At the revPBE level, neutral V$_{Al}$ (site 2 of 2) in SrAl$_4$O$_7$ [C2/c] (24-atom supercell, elemental reference states) (remark: doubtful: it includes the strain energy of another functional's geometry) shows an E$_{form}$ of 12.2 eV.

At the HSE06 level, Zn$_{Ga}$ in AlGaN$_2$ [P3m1] (1/9 substitution) shows a calculated largest eigenvalue gap in the neighborhood of the Fermi level of 3.591 eV, a calculated HOMO-LUMO energy gap ΔE$_{HL}$ of 0.000 eV, a total spin magnetic moment of the cell of 0.996 μ_B and a maximum spin magnetic moment on a single atom of 0.162 μ_B.

At the PBE level, a neutral As vacancy in Al4P3As [Amm2] (under -1% of biaxial strain in the (001) plane, 32-atom cell) shows an average outward relaxation of the first-neighbor shell around the defect of -0.191 Å and a greatest distance moved by any host atom of 0.468 Å.

According to SevenNet-l3i5 (machine-learned potential), the (10-10) surface of GaAl5N6 [P31m] (4.7 Å film) has a surface formation energy of 2.3 J m-2.